Calculated properties

Formula & Symmetry & Theory & C–H nearest-neighbor distance [Å] & C–O nearest-neighbor distance [Å] & C–N nearest-neighbor distance [Å] & Smallest carbon–carbon separation d_min [Å] & Ag–N nearest-neighbor distance [Å] \\
\hline
C22H18Ag4N4O8 & P-1, No. 2 & r2SCAN+rVV10 & 1.08 & 1.24 & 1.33 & 1.39 & 2.20 \\